alpha-Al2O3 [R-3c], F on O's site next to Hf on Al's site by HSE06 → (2+/+) defect level above the top of the valence band 5.98 eV, (2+/+) defect level below the bottom of the conduction band 2.13 eV, (+/0) defect level above the top of the valence band 6.34 eV, (+/0) defect level below the bottom of the conduction band 1.77 eV, (0/-) defect level above the top of the valence band 6.64 eV, (0/-) defect level below the bottom of the conduction band 1.46 eV
4H-SiC, chromium in an interstitial position by DD-RSH-CAM → (3+/2+) defect level above the top of the valence band 0.88 eV, (3+/2+) defect level below the bottom of the conduction band 2.48 eV, (2+/+) defect level above the top of the valence band 1.56 eV, (2+/+) defect level below the bottom of the conduction band 1.79 eV, (+/0) defect level below the bottom of the conduction band 0.47 eV